Simulation summary

When an O atom (bonded to 3 Ga at 1.86 to 1.97 Å) in amorphous InGaZnO4 (cooled at 270 K/ps) (defect-free, quenched sample 4) is calculated with r²SCAN (remark: such values missed their lab check; a learned potential made the glass), the ¹⁷O NMR quadrupolar coupling parameter C_Q is 6.24 MHz and the asymmetry parameter of the nuclear quadrupole interaction is 0.20.